First-principles data

When the reaction O-H* + SiMe3(NMe2) + NH3 → O-SiMe3* + HNMe2 + NH3 (first ligand exchange) on SiO2(101) surface (α-cristobalite) bearing 4.9 OH/nm² as single silanols (cell cross-section 1.63 nm² parallel to the surface) is calculated with r2SCAN+rVV10 (remark: not checked against measurements), the co-adsorption energy of both molecules before reaction (negative if bound) is -1.64 eV, the reaction energy (from the separated reactants to the separated products) is -0.92 eV, the reaction energy (from the separated reactants to the separated products, at the best site found) is -1.01 eV, the reaction energy (from the separated reactants to the adsorbed products, before desorption) is -2.21 eV and the desorption energy of both gaseous products is 1.29 eV.